crystal  case  theory  remark  thermochemical threshold energy at 0 K [eV]
gas-phase ion-pair formation e⁻ + SiMe2(OEt) → SiMe(OEt)⁺ + CH3⁻ + e⁻  -  PBE0-D3(BJ)//ωB97X-D3(BJ)  not checked against measurements  10.05
gas-phase dissociative ionization e⁻ + AlF3(SMe2) → AlF3⁺ + Me2S + 2 e⁻  -  r²SCAN-D4//ωB97X-D3(BJ)  not checked against measurements  15.12
gas-phase electron-impact dissociative ionization e + CF$_{2}$ClCF$_{2}$Cl → CF$_{2}$Cl⁺ + CF$_{2}$Cl + 2e  parent molecule: 1,2-dichlorotetrafluoroethane  ωB97M-V//ωB97X-D3(BJ)  -  12.22
Mo(CO)3(NH3)⁺ + CO + 2e⁻ channel in electron ionization of gas-phase Mo(CO)4(NH3)  -  B2GP-PLYP-D3(BJ)//ωB97X-D3(BJ)  not checked against measurements  9.05
the gas-phase dissociative ionization e⁻ + C3F8 → i-C3F7 + F⁺ + 2 e⁻  parent molecule: octafluoropropane  ωB97M-V//ωB97X-D3(BJ)  -  22.43
the gas-phase dissociative electron attachment e⁻ + FeCl2(CO) → FeCl(CO)⁻ + Cl  -  PBE0-D3(BJ)//ωB97X-D3(BJ)  not checked against measurements  2.16
gas-phase dissociative electron attachment e⁻ + nBuNH2 → nPr⁻ + CH2NH2  parent molecule: butylamine  r²SCAN-D4//ωB97X-D3(BJ)  not checked against measurements  3.26
gas-phase dissociative ionization e⁻ + THF → C4H7O⁺ (SMILES [CH]1CCCO1) + H + 2 e⁻  parent molecule: tetrahydrofuran  PBE0-D3(BJ)//ωB97X-D3(BJ)  -  10.03
dissociative ionization of gas-phase ZrCl$_{2}$(NH$_{2}$) by electron impact to give ZrCl(NH$_{2}$)⁺ + Cl + 2e⁻  -  CCSD(T)//ωB97X-D3(BJ)  not checked against measurements  12.03
gas-phase dissociative electron attachment e⁻ + Ru(MeCp)(NH2) → Ru(MeCp) + NH2⁻  -  B2GP-PLYP-D3(BJ)//ωB97X-D3(BJ)  not checked against measurements  3.42
gas-phase dissociative ionization e⁻ + SiMe3(Me-amd) → SiMe2(Me-amd)⁺ + CH3 + 2 e⁻  Me-amd: N,N'-dimethylacetamidinato  ωB97M-V//ωB97X-D3(BJ)  not checked against measurements  7.58
gas-phase ion-pair formation e⁻ + SiMe3(NH2) → SiMe3⁺ + NH2⁻ + e⁻  -  r²SCAN-D4//ωB97X-D3(BJ)  not checked against measurements  10.10